At the PET-OMAD-S (machine-learned potential) level, AuPdSn2 (space group P-3m1) (on the lattice of AuCuSn2) shows a lowest optical phonon at the zone centre (negative if imaginary) of 72.44 cm⁻¹.

According to SevenNet-l3i5 (machine-learned potential), Pt5NiGe2Si2 (space group Cm) has a volume of 15 Å³/atom.

According to rev-vdW-DF2, ZrSn4S8Se2 (space group P3m1) ((0001) biaxial strain, ε = +0.5%) has a calculated band gap of 0.6 eV.

According to rev-vdW-DF2, SnSiO4 (space group F-43m) has a volume of 23 Å³/atom.

At the revPBE level, PdPtTe2 (space group P-3m1) (at 2 GPa) shows a density of states within about 0.2 eV of the Fermi level of 0.534 states/eV per atom.

According to LDA, WMoO6 (space group Amm2) (-1.5% uniaxial strain along [010]) has a mean electron mass of 0.34 m_e.

At the r2SCAN+D3(BJ) level, Na2CuBr3 (space group P-3m1) shows a hole mass (harmonic mean over directions) of 2.178 m_e.

At the PBEsol level, InCuBr3 (space group P21/c) (fixed InCrBr3 cell) shows a mean distance to the nearest neighbour of 2.586 Å and a mean distance from the Cu site to its 6 nearest neighbours of 2.675 Å.

At the GW (G0W0@PBE) level, In2PAs (space group P-4m2) shows a calculated smallest direct gap of 0.601 eV.

At the PET-MAD-S 1.6 (machine-learned potential) level, Sb2S2Te (space group I4/mmm) shows a lowest optical phonon at the zone centre (negative if imaginary) of -71.25 cm⁻¹.

According to HSE06@PBE, tin monocarbide (SnC) (space group P63mc) has a calculated band gap of 1.5 eV.

According to PET-MAD-S 1.6 (machine-learned potential), HfTa2Nb2C5 (space group R-3m) has a shear modulus (Hill average) of 158.2 GPa, a Young's modulus (Hill average) of 393.1 GPa, an elastic constant C11 of 461.7 GPa, an elastic constant C12 of 134.2 GPa, an elastic constant C13 of 174.2 GPa and an elastic constant C33 of 397.5 GPa.

According to rev-vdW-DF2, Hf2ZrTiSe8 (space group P-3m1) ((0001) biaxial strain, ε = -1.2%) has a volume of 24 Å³/atom.

At the PBE level, KLiHI (space group P4mm) ((100) biaxial strain, ε = -1.5%) shows an energy relative to the unstrained cell of 1.782 meV/atom and a mean in-plane stress, positive in tension of -0.619 GPa.

According to PBE, CdMg2Sn (space group F-43m) has a mean Fermi velocity of 9.266 10⁵ m/s.

According to MACE-MPA-0 (machine-learned potential), Ti4WC5 (space group R-3m) ((0001) biaxial strain, ε = +1.6%) has an energy relative to the unstrained cell of 9.114 meV/atom and a mean in-plane stress, positive in tension of 8.688 GPa.

According to PBE, InAl2N3 (space group P3m1) has a shear modulus (Hill average) of 85.16 GPa, a Young's modulus (Hill average) of 217.5 GPa, an elastic constant C11 of 294.9 GPa, an elastic constant C12 of 97.42 GPa and an elastic constant C13 of 79.16 GPa.

At the LDA level, CoRu3GeSi3 (space group Pm) shows a net moment of 0.0 μB/atom.

According to PBE, moncheite (platinum ditelluride) has a density of 9.688 g/cm³, a mean distance to the nearest neighbour of 2.721 Å, a lattice constant a of 4.082 Å, a lattice constant c of 5.348 Å and a mean distance from the Pt site to its 6 nearest neighbours of 2.721 Å. When it is measured, the density is 10.16 g/cm³ (moncheite) and a = 4.01, c = 5.201 Å (CdI2 type).

At the LDA level, a sheet of SnSeTe (+3.6% biaxial strain in its plane) (remark: doubtful) shows a work function of 5.5 eV.

At the r²SCAN level, LuAlGa2O6 (space group Cm) shows a calculated band gap of 3.1 eV.

According to PBE, Be2TiGeO6 (space group R3) (remark: doubtful) has a mean electron mass of 4.81 m_e.

According to PBE, Mn2Fe2PtNi3 (space group Amm2) (uniaxial strain ε = +1% along [100]) has a density of states within about 0.2 eV of the Fermi level of 0.884 states/eV per atom, a spin polarisation near the Fermi level of -31.44 % and a largest spin moment on one atom of 3.107 μB.

At the r²SCAN level, TaTi2VO8 (space group Cm) shows an energy of formation of -3.1 eV/atom.